Calculated properties

According to HSE06+D3(BJ), the point defect Be_{i} (q = 0) in B1 Be2 F2 H4 N1 O3 (space group R3, No. 146) (52-atom simulation cell, with respect to the elemental phases) (remark: doubtful: it includes the strain energy of another functional's geometry) has an E_f of -0.5 eV.
At the r²SCAN+SOC level, a neutral Au interstitial in Ca2Pt3AuGe4 (space group P-4m2) (30-atom cell, from the pure elements) (remark: doubtful: it includes the strain energy of another functional's geometry) shows an E_f of 1.7 eV.
At the DFT-LDA level, the point defect Ga_{i} (q = 0) in Al1 Ga2 N1 P2 (space group Cm, No. 8) (36-atom simulation cell, with respect to the elemental phases) (remark: doubtful: it includes the strain energy of another functional's geometry) shows an E_f of 0.9 eV.
At the DFT-LDA level, the point defect V_{Hf} (q = 0) in H2 Hf1 Se1 (space group R-3m, No. 166) (32-atom simulation cell, with respect to the elemental phases) (remark: doubtful: it includes the strain energy of another functional's geometry) shows an E_f of 6.0 eV.
According to PET-OMat-S (machine-learned potential), the point defect Zr_{i} (q = 0) in In2 Mn1 Zr6 (space group P-62m, No. 189) (27-atom simulation cell, with respect to the elemental phases) has an E_f of 3.1 eV.
According to DFT (PBEsol), the point defect V_{Ca} (q = 0) in Ca1 Cu1 S2 Sc1 Te1 (space group Cmcm, No. 63) (36-atom simulation cell, with respect to the elemental phases) has an E_f of 3.6 eV.
At the DFT (PBEsol) level, the point defect V_{Mn} (q = 0) in Mg2 Mn1 Rh3 (space group P4/mmm, No. 123) (24-atom simulation cell, with respect to the elemental phases) shows an E_f of 2.2 eV.
According to SevenNet-0 (machine-learned potential), a neutral Sc-on-Br antisite in a sheet of ScOBr (24-atom cell, from the pure elements) has an E_f of 5.1 eV.
According to SevenNet-l3i5 (machine-learned potential), a neutral Cu vacancy (site 2 of 2) in CaPd6Cu6 (space group C2/m) (26-atom cell, from the pure elements) has an E_f of 1.2 eV.
At the PET-OMat-S (machine-learned potential) level, the point defect V_{C} (q = 0) (site 2 of 2) in C6 Nb1 Zr5 (space group C2/m, No. 12) (36-atom simulation cell, with respect to the elemental phases) shows an E_f of 1.0 eV.
At the DFT (r2SCAN) level, a neutral Ag vacancy (4-fold site) in Ag2CoAlF7 (space group Imma) (44-atom cell, from the pure elements) shows an E_f of 0.2 eV.
According to r²SCAN+SOC, the point defect Ga_{V} (q = 0) (site 1 of 4) in C4 Ga1 V8 (space group P-1, No. 2) (26-atom simulation cell, with respect to the elemental phases) (remark: doubtful: it includes the strain energy of another functional's geometry) has an E_f of 2.5 eV.